Computed values

compound  space group  system  theory  result
YNi4Sn  Cmmm  -  HSEsol  volume 14.6 Å³ per atom
Ga2Al4P3As3  Pmm2  -  revTPSS  hole mass (harmonic mean over directions) 0.274 m_e
double perovskite TaLa2NaO6  -  -2.4% biaxial strain in the (010) plane, other dimensions held  DFT (PBEsol)  static dielectric constant 23.5
InCdTlI6  P312, #149  -  r²SCAN+rVV10  volume 41.2 Å³ per atom